DFT results

compound	space group	system	functional	remark	work function Φ [eV]
BiAu2Pd2	P4/mbm, tetragonal	(1 0 0) face, film thickness 3.6 Å	PBEsol	-	4.89
CoSe (cobalt(II) selenide)	-	two-dimensional (2D) nanosheet	r2SCAN	-	4.48
Zn4AgLa5	P4/mmm, tetragonal	(1 1 0) face, film thickness 5.3 Å	HSE06	doubtful: the cells may differ in a second way, such as a distortion that only some of them made, so their differences needn't come from the stated change	2.80
Ni6Fe	I4/mmm, tetragonal	(1 0 0) face, film thickness 6.1 Å	r2SCAN	-	4.30
Ru3W	I4/mmm, tetragonal	(1 0 0) face, film thickness 3.8 Å	r2SCAN	-	4.58
Sn2In3Ni5	Cmcm, orthorhombic	(1 1 0) face, film thickness 7.9 Å	HSE06	-	4.32
CoFeTi2Sb2	R3m, rhombohedral	(11-20) face, film thickness 4.1 Å	PBEsol	-	4.12
Al3GaLa	I4mm, tetragonal	(1 0 0) face, film thickness 4.3 Å	BEEF-vdW	-	4.25